DFT results

strontium nickel ruthenium boride SrNiRuB2 (I-4m2, #119) | r2SCAN | C11: 253 GPa | C12: 89.3 GPa | C13: 35.5 GPa | C33: 141 GPa | C44: 37.4 GPa | C66: 119 GPa
zirconium titanium selenide ZrTiSe4 (P2/m, #10) | HSE06+SOC | maximum hole effective mass over all directions: 1.7 m0 | density of states effective mass of holes: 0.36 m0 | valence band effective density of states N_v at room temperature: 5.4e+18 cm⁻³
Ba12Pd6Ag (Im-3) | r2SCAN | net magnetization: 0.14 Bohr magnetons per atom
Cu3Ag intermetallic (R-3m, #166) | r2SCAN | average QTAIM atomic volume of Cu: 12.4 Å³ | average QTAIM atomic volume of Ag: 15.2 Å³